DFT results

Crystal	Space group	Case	Theory	ΔH relative to FCC [meV/atom]
Xe	Im-3m, #229	P = 4 GPa	optB88-vdW	25.17
Kr	R-3m, #166	P = 8 GPa	r2SCAN+D3(BJ)	-0.070